## ThRh2 (P63/mmc)
r2SCAN results
bulk modulus B0: 156 GPa

## YLa3As4 (Cmmm)
r2SCAN+rVV10 results
bulk modulus B0: 74 GPa